Computed values

Calculations on the reaction [C4H12NSi]* + Mo(NMe2)4 → NMe2* + [C4H12NSi]Mo(NMe2)3* (Mo(NMe2)4 = tetrakis(dimethylamido)molybdenum) at a full inhibitor layer of bis(dimethylamino)dimethylsilane (bound by SiMe2(NMe2)2 → SiC4H12N* + C2H6N*; 1.3 per nm²) on bare W(110) surface (A = 1.48 nm² per cell) with r²SCAN+rVV10 (remark: not checked against measurements; from a constrained structure, not a true saddle) yield a transition-state energy (relative to the separated reactants) of 3.10 eV and an activation barrier (from the adsorbed state) of 3.77 eV.

With rev-vdW-DF2//r²SCAN+rVV10, we obtain for the reaction O-H* + WF6 → O-WF5* + HF on amorphous HfO2 with 6.7×10¹⁴ OH/cm² (A = 1.19 nm² per cell) (remark: r2SCAN+rVV10 missed its lab check on barriers; a higher saddle may lie on the way; a lower path may exist; one patch of a glass that a learned potential made) a transition-state energy (relative to the separated reactants) of -0.95 eV.